Simulation summary

methylated a-SiO2 (SiOCH model) with 2.8 Si-CH3 and 1.4 OH per nm², reaction O-H* + Ru(EtCp)(dmpd) → O-Ru(EtCp)* + Hdmpd (Ru(EtCp)(dmpd) = (2,4-dimethylpentadienyl)(ethylcyclopentadienyl)ruthenium) at a full inhibitor layer of acetic acid (bound by AcOH + OH* → C2H3O2* + H2O; 0.7 per nm²), 10 Pa gas pressure, 1.45 nm² cell; transition-state theory on ωB97M-V//r²SCAN+rVV10 (remark: not checked against measurements; one patch of a glass that a learned potential made; the slab may have a lower form; with estimated vibrations); Arrhenius-form activation energy for release of the gaseous product from the surface at 250 °C 1.21 eV; 250 °C desorption rate constant of the gaseous product, as log10(k/s⁻¹) 8.0
amorphous Si3N4 surface with 4.3 NH2 nm⁻² and 4.3 NH nm⁻², reaction N-H* + Ru(EtCp)2 → N-Ru(EtCp)* + EtCpH (Ru(EtCp)2 = bis(ethylcyclopentadienyl)ruthenium) at a full inhibitor layer of butylamine (bound by BuNH2 → C4H11N*; 1.7 per nm²), 10 Pa gas pressure, 1.16 nm² cell; transition-state theory on rev-vdW-DF2//r²SCAN+rVV10 (remark: not checked against measurements; its edge-sharing tetrahedra may be unusually reactive; one patch of a glass that a learned potential made; the slab has a lower form; with estimated vibrations); Arrhenius-form activation energy for release of the gaseous product from the surface at 250 °C 0.78 eV; 250 °C desorption rate constant of the gaseous product, as log10(k/s⁻¹) 10.9